Task: estimate the ωB97M-V//ωB97X-D3(BJ) result for the gas-phase dissociative ionization e⁻ + PH2(vinyl) → PH2 + C2H3⁺ + 2 e⁻ (remark: not checked against measurements).
Answer: E$_{th}$ (thermochemical, 0 K) 11.93 eV

Q: What does ωB97M-V//PBE0-D3(BJ) give for the gas-phase reaction W2Cl10 → 2 WCl5 (remark: not checked against measurements; spin-orbit coupling is treated only roughly; a ground state's spin is unsure)?
A: The dissociation enthalpy ΔH$_{diss}$ at 298 K is 71.4 kJ/mol.

Q: What does PBEsol give for a rutile TiO$_{2}$ supercell (8 formula units) with 7 Sn substituting for Ti (one quasi-random cell, stress-free, space group Immm, the ideal rutile cell's axes a ≤ b, single domain at 0 K and fixed strain) (remark: the same calculation in r2SCAN+rVV10 missed its lab check; undoped rutile TiO2 comes out much too soft)?
A: The lowest principal value of the static dielectric constant κ is 14.5, the principal static dielectric constant ε$_{2}$ (ε$_{1}$ ≤ ε$_{2}$ ≤ ε$_{3}$) is 18.1 and the static dielectric constant κ along the highest-permittivity principal axis is 20.0.

Task: estimate the HSE06 on r²SCAN geometries result for a Zn atom (bonded to 5 O at 1.94 to 2.24 Å) in amorphous InGaZnO$_{4}$ (a-InGaZnO$_{4}$) (undefected host, quenched structure no. 6) (remark: such values missed their lab check; a learned potential made the glass).
Answer: ⁶⁷Zn C_Q -20.4 MHz

Task: estimate the RPBE//rev-vdW-DF2 result for the reaction Al(C2H5)F2* → AlF2* + C2H5* on Al-terminated Al3Ti(110) (remark: this method puts whole depositions too far uphill).
Answer: reaction energy relative to isolated adsorbed species, without coadsorbate interactions 0.41 eV

Q: What does HSE06 on r²SCAN geometries give for 4H-SiC (P63mc) with Bi on 1.56% of the Si sites (7.6×10²⁰ cm⁻³) (periodic array of neutral dopants, site beside 4 C (quasi-cubic), at the undoped r2SCAN lattice, site symmetry 3m, no spin-orbit coupling) (remark: not checked against measurements; another form is close in energy, and other methods may prefer it)?
A: The conduction band velocity renormalization v/v$_{undoped}$ at the nominal Fermi level for one electron per dopant (corrected for Brillouin-zone folding) is 0.98, the fraction of spectral weight remaining in the unfolded conduction band at the one-electron-per-dopant filling level is 92 %, the Bi character of the conduction band at the Fermi level corresponding to one electron per dopant is 5.8 % and the contribution of the replaced host atom to the conduction band before doping, at the Fermi level for one electron per dopant is 1.0 %.

Task: estimate the r²SCAN+rVV10 result for anatase TiO2 with 1 Ga for Ti and 1 interstitial Li in 8 formula units (lowest arrangement found, stress-free, space group P222) (remark: not checked against measurements).
Answer: average bond length at the Ti sites 1.950 Å, minimum bond length around Ti 1.925 Å, effective CN of Ti atoms 6, maximum titanium offset with respect to its site in the ideal structure 0.03 Å, average bond length at the Ga sites 1.968 Å and minimum bond length around Ga 1.954 Å

Task: estimate the r2SCAN result for an O atom (bonded to 3 In and 1 Zn; 2.45 Å from the defect) at an O vacancy holding one H (charge +1; as H on metal; the missing O was bonded to 2 In and 2 Zn; nearest metals In at 2.1 Å, In at 2.3 Å, Zn at 2.5 Å, Zn at 3.1 Å and In at 3.7 Å) in amorphous oxide with a metal composition of In:Ga:Zn = 2:1:2 (remark: such values missed their lab check; a learned potential made the glass).
Answer: ¹⁷O quadrupolar coupling constant C_Q 2.33 MHz and asymmetry parameter η of the electric field gradient tensor 0.66

Q: What does optB88-vdW//rev-vdW-DF2 give for the reaction Co(CH3CH(CH2)NC(CH3)NCH(CH3)CH3)* → Co* + CH3CH(CH2)NC(CH3)NCH(CH3)CH3* on Al/Co-terminated CoAl(110) (remark: this method puts whole depositions too far uphill; the program warned about an electronic state)?
A: The reaction energy relative to isolated adsorbed species, without coadsorbate interactions is -0.32 eV.

Q: What does r2SCAN give for a Zn atom (bonded to 4 O at 1.89 to 2.04 Å) in amorphous oxide with a metal composition of In:Ga:Zn = 10:1:1 (undefected host, quenched structure no. 4) (remark: such values missed their lab check; a learned potential made the glass)?
A: The ⁶⁷Zn C_Q is -18.8 MHz and the asymmetry parameter η of the electric field gradient tensor is 0.66.

Task: estimate the B2GP-PLYP-D3(BJ)//ωB97X-D3(BJ) result for the gas-phase dissociation CuCp(PH3) → CuCp + PH3 (remark: not checked against measurements).
Answer: energy required to break the bond at T = 0 K 1.95 eV

Task: estimate the PBE0-D3(BJ)//ωB97X-D3(BJ) result for the gas-phase dissociative ionization e⁻ + HfCl3(OSiH3) → HfCl3 + SiH3O⁺ (rearranged) + 2 e⁻ (remark: not checked against measurements).
Answer: E$_{th}$ (thermochemical, 0 K) 12.21 eV

Task: estimate the transition-state theory on rev-vdW-DF2//r²SCAN+rVV10 result for the reaction O-H* + Ru(EtCp)2 → O-Ru(EtCp)* + EtCpH (Ru(EtCp)2 = bis(ethylcyclopentadienyl)ruthenium) at a full inhibitor layer of acetic acid (bound by AcOH + OH* → C2H3O2* + H2O; 3.4 per nm²), less one molecule per cell, on amorphous WO$_{3}$ with 4.1 × 10¹⁴ OH/cm² (model of W native oxide) (lateral cell area 1.46 nm², under 10 Pa of gas) (remark: not checked against measurements; one patch of a glass that a learned potential made; the separated products may be too high; with estimated vibrations).
Answer: k$_{B}$ T² d ln k$_{des}$/dT for the gaseous product at 250 °C 0.72 eV and log10 k$_{des}$ (k$_{des}$ in s⁻¹) for the gaseous product at 250 °C 12.6

Task: estimate the r2SCAN result for a single Ru impurity atom in a borosilicate glass of composition four B to 15 Si (net charge +1, mean of the cells) (remark: the glass is a bond-switching model).
Answer: q$_{Bader}$(Ru) at the migration saddle 0.82 e, total spin moment at the transition state (TS) of the hop 3 μB, nearest-neighbor distance of Ru at the transition state of migration 2.29 Å and E$_{strain}$ of the glass (transition state of migration) 0.40 eV

Q: What does r²SCAN+rVV10 give for a neutral Te atom on Si's site in Si(001)-2x1:H (surface supercell of 2.36 nm²) (remark: includes a rearrangement of the surface)?
A: The mean length of the Te atom's bonds to the host (in the third atomic layer (under a dimer row)) is 2.57 Å.

Task: estimate the r²SCAN+rVV10 result for polar orthorhombic (Pca21) HfO2 with Ca on 3.12% of the cation sites and compensating vacancies on 1.56% of the O sites (stress-free, one quasi-random Hf31CaO63 cell, uniform polarization reversal through the tetragonal structure) (remark: not checked against measurements).
Answer: ferroelectric switching energy barrier 65.6 meV per formula unit, energy offset of the reversed-polarization state from the starting state, without dopant migration 17.1 meV per formula unit and spontaneous polarisation along c, taken as half the switched charge 49.4 μC/cm2